Q: What does DFT-PBEsol give for ZrNbAl3Ga (space group R3m)?
A: The bulk modulus B is 135 GPa.

Task: estimate the SevenNet-0 (machine-learned potential) result for monoclinic CsTaOCl$_{4}$ (space group C2).
Answer: bulk modulus B 11 GPa